At the WC level, neutral beryllium on the tungsten site in C14 Be2W (supercell size: 36 atoms) shows a density of states within about 0.4 eV of the Fermi energy of 0.273 states/eV per atom.
At the r2SCAN+rVV10 level, ScMoC2 (space group No. 194) shows a ΔHf of -0.53 eV atom⁻¹.
According to PBEsol, the neutral zinc vacancy in Cd3ZnSe2Te2 (space group No. 38) (32-site supercell, all Δμ = 0 relative to the elemental phases) has an E_form of 2.35 eV.
At the AM05 level, CaCu2Al2 (space group No. 129) shows a ΔHf of -0.20 eV atom⁻¹.
At the WC level, Cd4At7Cl (space group No. 1) shows a hole effective mass (harmonic mean over directions) of 0.419 m₀.
At the MGGAC level, molybdenum on the germanium site in dinickel germanide (space group No. 194) (x_Mo = 8.33%) shows a density of states within about 0.4 eV of the Fermi energy of 0.575 states/eV per atom.
According to r2SCAN+D3(BJ), a sheet of HfTiS2Se2 (space group No. 12) (number of layers: 1) has a cleavage energy Ecl of 0.37 J m⁻².
According to HSE06, the ThCuPO (101) surface (space group No. 129) (d_slab = 10.5 Å) has a calculated bandgap of 0.00 eV.
According to PBEsol, FePd6Hg (space group No. 123) has a density of states within about 0.4 eV of the Fermi energy of 0.880 states/eV per atom, a spin polarization near the Fermi level of -17.73 % and a largest local spin magnetic moment μ_spin of 3.220 μB.
At the MS-B86bl level, the Rb2AgRhCl6 (110) surface (space group No. 225) (d_slab = 10.5 Å) (remark: doubtful: it includes the strain energy of another functional's geometry) shows an E_surf of 0.15 J m⁻².
At the PET-MAD-S 1.6+D3(BJ) (machine-learned potential) level, a sheet of ordered Hf0.8Zr0.2S2 (space group No. 12) (2L) shows a cleavage energy Ecl of 0.36 J m⁻².
At the r²SCAN level, the neutral chromium vacancy in ZrTaCr2O8 (space group No. 65) (supercell size: 24 atoms) shows a density of states within about 0.4 eV of the Fermi energy of 0.207 states/eV per atom, a spin polarization near the Fermi level of 99.62 %, a total spin moment per cell of 4 μB and a largest local spin magnetic moment μ_spin of 2.133 μB.
At the r²SCAN level, the (010) surface of PtGeSb (space group P21/c) (6.4 Å film) shows a CBM depth below vacuum of 4.46 eV.
At the HSE06 level, the BaIrPtGa2 (100) surface (space group No. 129) (d_slab = 8.7 Å) (remark: doubtful: it includes the strain energy of another functional's geometry) shows an E_surf of 1.02 J m⁻².
At the HSE06 level, a (111) film of Cs2MnBr6 (about 12 Å thick (on the ordered crystal's own axes), with Tl for the outermost Cs) shows an ionisation energy of 7.34 eV.
According to r²SCAN, the neutral tellurium vacancy (next to 2 Mn and 4 Sn) in MnSn4Te5 (space group No. 79) (supercell size: 30 atoms) (remark: not the ground state; doubtful: the moment doesn't fit the electron count, so bands are partly filled on this k-mesh) has a calculated ε(lowest unoccupied) − ε(highest occupied) of 0.000 eV.